Simulation summary

crystal, symmetry, method, principal component of the electric field gradient at the copper site [×10²¹ V/m²], EFG asymmetry parameter η at the Cu site, magnitude of the Cu quadrupole coupling constant [MHz], highest zero-field quadrupole resonance frequency of the Cu nuclei [MHz], principal component of the electric field gradient at the cadmium site [×10²¹ V/m²], EFG asymmetry parameter η at the Cd site
CuCdAlS3, Cm, DFT-r2SCAN, 2.25, 0.54, 12.0, 6.28, -4.79, 0.15